First-principles data

We ran PET-OMat-S+D3(BJ) (machine-learned potential) on Hg2TeS in P-4m2 and found that its energy of mixing from HgTe and HgS in the F-43m structure is 21.41 meV/atom.